First-principles data

With optB88-vdW//rev-vdW-DF2, we obtain for the reaction Si2Cl6* → 2 SiCl3* on Si-terminated TaSi2(10-12) precovered with 6.5 Br per nm² (1.53 nm² cell) (remark: the same calculation in rev-vdW-DF2 missed its lab check on clean surfaces' barriers; the surface itself rearranges; the layer rearranges into a higher form than its reference, and a lower one may exist; further bonds break past the saddle) a barrier height from the adsorbed reactant to the transition state of 3.19 eV, a TS energy vs. gas-phase reactant of 2.55 eV and a transition-state destabilisation relative to the clean surface, both energies referenced to the gas (positive = less stable) of 2.55 eV.